Simulation summary

Cu2LiP2Yb [P-3m1, No. 164] by r²SCAN -> NN Cu–P separation 2.33 Å, NN Li–Cu separation 2.52 Å, NN Yb–P separation 2.86 Å
Br2CdSe6 [C2/m, No. 12] by r2SCAN+rVV10 -> smallest selenium–selenium separation d_min 2.36 Å, NN Cd–Br separation 2.80 Å, NN Cd–Se separation 2.80 Å
Ni3Tl2S2 [R-3m] by r²SCAN -> NN Ni–S separation 2.15 Å, NN Ni–Tl separation 2.74 Å
Cl2HfI4In2 [C2/m, No. 12] by r2SCAN+rVV10 -> NN Hf–Cl separation 2.40 Å, NN Hf–I separation 2.86 Å, NN In–I separation 3.44 Å
SrRuP [P4/nmm] by r2SCAN+rVV10 -> NN Ru–P separation 2.33 Å, NN Sr–P separation 3.20 Å
SrSc2O4 [Pnma] by r²SCAN -> NN Sc–O separation 2.08 Å, NN Sr–O separation 2.52 Å
BaNb2O11V2 [R-3m, No. 166] by r²SCAN -> NN V–O separation 1.64 Å, NN Nb–O separation 1.90 Å, NN Ba–O separation 2.82 Å
BrGdHN [P6_3mc, No. 186] by r2SCAN+rVV10 -> NN N–H separation 1.03 Å, NN Gd–N separation 2.31 Å, NN H–Br separation 2.80 Å
Br2PdPo [P2_1/m, No. 11] by r2SCAN+rVV10 -> NN Pd–Br separation 2.61 Å, NN Pd–Po separation 2.67 Å, NN Po–Br separation 2.98 Å
Mg4NiO5 [C2/m, No. 12] by r2SCAN+U -> NN Mg–O separation 2.08 Å, NN Ni–O separation 2.11 Å
CaNiO3 [P6_3mc, No. 186] by r²SCAN -> NN Ni–O separation 1.84 Å, NN Ca–O separation 2.41 Å
CaCo4Cu3O12 [Im-3, No. 204] by r2SCAN+U -> NN Cu–O separation 1.83 Å, NN Co–O separation 1.90 Å, NN Ca–O separation 2.52 Å
BO3PSr3 [P6_3/mmc, No. 194] by r²SCAN -> NN B–O separation 1.38 Å, NN Sr–O separation 2.52 Å, NN Sr–P separation 3.19 Å
Ba4Y2Fe2O11 [Pmc21] by r2SCAN+U -> NN Fe–O separation 1.79 Å, NN Y–O separation 2.16 Å, NN Ba–O separation 2.69 Å
AgGaSeTe [Cc, No. 9] by r2SCAN+rVV10 -> NN Ga–Se separation 2.43 Å, NN Ga–Te separation 2.61 Å, NN Ag–Se separation 2.64 Å
TaTe4W [Cm, No. 8] by r2SCAN+rVV10 -> NN W–Te separation 2.73 Å, NN Ta–Te separation 2.75 Å
double perovskite IrLa2NaO6 by r²SCAN -> NN Ir–O separation 1.93 Å, NN Na–O separation 2.24 Å, NN La–O separation 2.38 Å
CuInCr4Se8 [F-43m] by r²SCAN -> NN Cu–Se separation 2.46 Å, NN Cr–Se separation 2.52 Å, NN In–Se separation 2.56 Å
BFe2O12P3 [P6_3/m, No. 176] by r2SCAN+U -> NN B–O separation 1.36 Å, NN P–O separation 1.51 Å, NN Fe–O separation 1.93 Å
NaV3Br8 [R-3m] by r2SCAN+U+rVV10 -> NN V–Br separation 2.60 Å, NN Na–Br separation 2.79 Å
CdI6Sr2 [P-31m, No. 162] by r2SCAN+rVV10 -> NN Cd–I separation 3.03 Å, NN Sr–I separation 3.27 Å
C2CoTb [Amm2, No. 38] by r²SCAN -> smallest carbon–carbon separation d_min 1.38 Å, NN Co–C separation 1.93 Å, NN Tb–C separation 2.64 Å
Ca2NiSi [R3m, No. 160] by r2SCAN+rVV10 -> NN Ni–Si separation 2.30 Å, NN Ca–Ni separation 3.01 Å, NN Ca–Si separation 3.01 Å
YbAl2Ge2 [P-3m1] by r²SCAN -> NN Al–Ge separation 2.53 Å, NN Yb–Ge separation 2.98 Å
In2S4Zn [R3m, No. 160] by r2SCAN+rVV10 -> NN Zn–S separation 2.29 Å, NN In–S separation 2.44 Å
AcBrClH [R3m, No. 160] by r2SCAN+rVV10 -> NN Ac–H separation 2.46 Å, NN Ac–Cl separation 3.02 Å, NN H–Br separation 3.17 Å
LiPbRbS2 [C2/m, No. 12] by r2SCAN+rVV10 -> NN Li–S separation 2.43 Å, NN Pb–S separation 2.62 Å, NN Rb–S separation 3.26 Å
C24H20N2O10Pb2 [P-1, No. 2] by r2SCAN+rVV10 -> NN H–O separation 0.97 Å, NN H–C separation 1.08 Å, NN C–O separation 1.24 Å, NN N–C separation 1.33 Å, smallest carbon–carbon separation d_min 1.39 Å, NN Pb–O separation 2.35 Å
Sr2NiPt [R3m] by r2SCAN+rVV10 -> NN Ni–Pt separation 2.43 Å, NN Sr–Ni separation 3.14 Å, NN Sr–Pt separation 3.14 Å
Cr3AsN [I4/mcm] by r²SCAN -> NN Cr–N separation 1.98 Å, NN Cr–As separation 2.46 Å
Ca2N2Ni [I4/mmm, No. 139] by r²SCAN -> NN Ni–N separation 1.74 Å, NN Ca–N separation 2.45 Å
CsHg2F7 [Cmmm] by r2SCAN+rVV10 -> NN Hg–F separation 2.04 Å, NN Cs–F separation 3.16 Å